Computed values

## Nb₃Ni (space group Pm-3n)
r2SCAN results
remark: without LO-TO splitting
highest optical phonon frequency at Γ: 291 1/cm